Compound	Symmetry	Case	Method	Remark	Result
AuSn4	C2/c, no. 15	As on the Sn site (As_Sn), 1-in-24 replacement	PET-OMat-S (machine-learned potential)	-	ΔE_sub 0.41 eV
In4AlP3Sb2	R3m, no. 160	(010)-oriented surface, 6.4 Å thin film	r2SCAN+D4	doubtful: it includes the strain energy of another functional's geometry	surface formation energy 0.70 J m⁻²
ScSn3	P63/mmc	neutral C interstitial, 24-atom cell	DFT (PBEsol)	-	maximum host-atom displacement Δr_max 0.099 Å
Hg2SeTe	Pmc2_1, no. 26	(110)-oriented surface, 3.9 Å thin film	DFT (PBEsol)	-	surface formation energy 0.15 J m⁻²
WMo2	I4/mmm	-	DFT (PBEsol)	-	unit-cell parameter a 3.134 Å; lattice parameter c 9.412 Å
WMoS4	C2/m	sheet, 3 layers	DFT (PBE)	-	electron affinity 4.21 eV
Cu2Sb-type manganese aluminum germanide	P4/nmm, no. 129	(001)-oriented surface, 5.8 Å thin film	DFT (r2SCAN)	-	density of states within about 0.2 eV of the Fermi energy 0.469 states/eV per atom; spin polarisation near the Fermi level -19.83 %; largest single-site spin moment (m_max) 3.374 μB
Ti3MoN2	Imm2, no. 44	(100)-oriented surface, 4.1 Å thin film	DFT (r2SCAN)	-	work function 3.45 eV